Calculated properties

SevenNet-0 (machine-learned potential) run on GeSi7 (P-4m2) (remark: without LO-TO splitting) finished: top optical phonon = 405 cm⁻¹
DFT-LDA run on ZnCl2 (zinc chloride), sheet, +1.5% biaxial strain in its plane (remark: without LO-TO splitting) finished: top optical phonon = 281 cm⁻¹
DFT (PBEsol) run on Cs4RbAuO2S (P4/mmm) (remark: without LO-TO splitting) finished: top optical phonon = 594 cm⁻¹
MACE-MPA-0 (machine-learned potential) run on TiRuNi3In3 (Amm2) (remark: without LO-TO splitting) finished: top optical phonon = 222 cm⁻¹